First-principles data

With DFT (r2SCAN), we obtain for Ni5 Ru1 [Cmmm] a local magnetic moment on Ru of 1.60 Bohr magnetons.

Calculations on Co4 Ni2 Pd3 [C2/m] with DFT (r2SCAN) yield a local magnetic moment on Ni of 0.82 Bohr magnetons.

Calculations on C10H11Br3N4NiO [P-1] with r2SCAN+rVV10 yield a local magnetic moment on Ni of 1.58 Bohr magnetons.

With r2SCAN+U, we obtain for Ba1 F6 Mn1 Zn1 [P312] a local magnetic moment on Mn of 4.26 Bohr magnetons.

With DFT (r2SCAN), we obtain for Ce1 Mn2 Na3 Se6 [C2/m] a local magnetic moment on Ce of 0.37 Bohr magnetons and a local magnetic moment on Mn of 4.21 Bohr magnetons.

With r2SCAN+U+rVV10, we obtain for Mn5VO12 [C2/m] a local magnetic moment on V of 0.81 Bohr magnetons.

Calculations on ScZr5Ru4 [P4/mmm] with DFT (r2SCAN) yield a local magnetic moment on Sc of 0.72 Bohr magnetons.

Calculations on F12 Rb2 Sr1 Zn3 [R-3m] with DFT (r2SCAN) yield a local magnetic moment on Zn of 0.22 Bohr magnetons.

With r2SCAN+U, we obtain for Sr2CrF6 [P42/mnm] a local magnetic moment on Cr of 3.17 Bohr magnetons.

With r2SCAN+rVV10, we obtain for CsCl-type neptunium monotelluride a local magnetic moment on Np of 4.26 Bohr magnetons and a local magnetic moment on Te of -0.06 Bohr magnetons.

With DFT (r2SCAN), we obtain for Fe4 Pd7 Pt1 [P-1] a local magnetic moment on Pt of 0.33 Bohr magnetons.

With DFT (r2SCAN), we obtain for Ca1 O6 Pu1 Y1 [P-31c] a local magnetic moment on Pu of 1.16 Bohr magnetons and a local magnetic moment on O of -0.06 Bohr magnetons.